| Formula | Space group | Functional | CdTe–HgTe mixing energy (F4̄3m endmembers as reference) [meV atom⁻¹] |
|---|---|---|---|
| Cd3HgTe4 | P-43m | Stillinger-Weber (force field) | 0.017 |